First-principles data

| Crystal | Symmetry | System | Theory | Remark | Result |
|---|---|---|---|---|---|
| the gas-phase dissociation SO2Br⁺ (rearranged) → SOBr + O⁺ | - | - | ωB97M-V//ωB97X-D3(BJ) | not checked against measurements | fragmentation energy at 0 K 7.86 eV |
| amorphous 1:3:2 indium-gallium-zinc oxide | - | H atom (neighbours Ga at 1.55 Å (which has 3 O), Ga at 2.00 Å (4 O); nearest O at 2.24 and 2.72 Å) at an O vacancy holding one H (charge 0; as H on metal; the missing O was bonded to 3 Ga; nearest metals Ga at 1.9 Å, Ga at 1.9 Å, Ga at 2.5 Å, Ga at 3.3 Å and Ga at 3.3 Å) | r2SCAN | not checked against measurements; a learned potential made the glass; this form is never the stable one in HSE06 | isotropic hyperfine constant A_iso of ¹H 5.6 MHz; ¹H hyperfine coupling tensor principal component (smallest in magnitude) 4.0 MHz; ¹H A-tensor principal value (middle by absolute value) 4.9 MHz; largest-magnitude eigenvalue of the ¹H hyperfine matrix 7.9 MHz |
| gaseous AsMe2(NCO) | - | name: (isocyanato)dimethylarsine | PBE0-D3(BJ)//ωB97X-D3(BJ) | not checked against measurements | ionization energy without geometry relaxation 9.01 eV; adiabatic ionization energy (AIE) 8.47 eV; EA_ad (anion is a loosely bound fragment complex) 0.35 eV; VDE (anion optimizes to a loose complex of fragments) 2.78 eV |
| clean Si(111)-2×2 with adatoms | - | band of the antisymmetric C-H stretch of CH3 bonded to Si (2 modes per cell) at the reacting site after the step SiH3CH3(g) → SiH2CH3* + H* (at an adatom and the nearest rest atom (bare Si and bare Si)), A_cell = 1.5 nm² | PBEsol | the product may have lower forms | intensity-weighted average harmonic wavenumber 3034 cm-1 |
| gas-phase dissociative ionization e⁻ + GeMeCl3 → GeMeCl2⁺ + Cl + 2 e⁻ | - | - | PBE0-D3(BJ)//ωB97X-D3(BJ) | not checked against measurements | reaction threshold energy from thermochemistry at 0 K 11.64 eV |
| amorphous 4:2:3 indium-gallium-zinc oxide | - | O atom (bonded to 2 In, 1 Ga and 1 Zn; 2.83 Å from the defect) at an O vacancy holding two H (charge 0; as two H on metals; the missing O was bonded to 3 In; nearest metals In at 2.0 Å, In at 2.2 Å, In at 2.3 Å, Ga at 3.0 Å and Zn at 3.1 Å) | HSE06 on r2SCAN geometries | such values missed their lab check; a learned potential made the glass | ¹⁷O quadrupolar coupling constant C_Q -2.93 MHz |
| scission of surface-bound Al(CH3)2F into surface-bound Al(CH3)F and CH3 on W(110) | - | - | optB88-vdW//rev-vdW-DF2 | this method puts whole depositions too far uphill; a bond is so stretched that an adsorbate may be little more than its pieces | reaction energy relative to isolated adsorbed species, without coadsorbate interactions -0.45 eV |
| aqueous reaction with reactants S(O)2(OH)(OOH) and Si(OH)(SiH3)3 and products H2SO4 and Si(OH)(SiH3)2(OSiH3) | - | undissociated species, c = 1 mol/L, pure H2O as implicit solvent only | LC-ωPBE-D3(BJ)/SMD//B3LYP-D4 | checked against only a few measurements | G(products) − G(reactants) at 25 °C -531.5 kJ/mol |
| hydroxylated (-111) face of monoclinic-phase ZrO2 bearing 4.5 bridging OH groups per square nanometer | - | N atom (in C9H24HfN3; bonded to 2 C and Hf, and to Zr of the surface; one of 2 alike) of the adsorbed product of the step O-H* + Hf(NEtMe)4 → O-Hf(NEtMe)3* + HNEtMe, coverage 0.75 × 10¹⁴ cm⁻² | PBEsol ΔSCF on r2SCAN+rVV10 geometries | its lab check passed, but had no case like this; the product may have lower forms | N 1s XPS binding energy referred to the vacuum level of the surface before adsorption and calibrated to a single measured peak 402.69 eV |
| tetragonal (P42/nmc) Hf0.5Zr0.5O2 with Lu on 12.5% of the cation sites and Ta on 12.5% of the cation sites | - | stress-free, one quasi-random Hf12Zr12Lu4Ta4O64 cell | HSE06 | not checked against measurements | minimum pseudocubic lattice parameter 5.085 Å; intermediate pseudocubic lattice parameter 5.098 Å; largest pseudocubic lattice parameter 5.193 Å |
| Ni-terminated δ-Ni2Si(100) with a flat, clean surface | - | cut with its top layer 0.63 Å above the next (Ni) layer, termination variant 1, primitive surface cell | r2SCAN + Boltzmann transport | this method missed its lab check on pure metals | fraction of drift momentum lost in surface scattering, 1 - p (0 if specular) 0.565; current-direction-averaged slope of film resistivity versus inverse thickness per surface, thick-film limit 12.41 μΩ cm nm; (ρ − ρ_bulk)·d per surface of a thick film, current parallel to [010] 11.30 μΩ cm nm; (ρ − ρ_bulk)·d per surface of a thick film, current parallel to [001] 13.56 μΩ cm nm; pre-relaxation diffuseness 1 - p of electron scattering (0 if perfectly specular) 0.541; slope of film resistivity versus inverse thickness per surface, thick-film limit, if surface scattering were fully diffuse 21.97 μΩ cm nm |
| Ag | Fm-3m | Co on Ag's site at the top of the slip by 1/6[11-2] on (111) | PBEsol on r2SCAN geometries | not checked against measurements | segregation energy at the site closest to the fault plane (negative = bound) 0.049 eV; segregation energy at the lowest-energy site near the fault (negative = bound) 0.002 eV |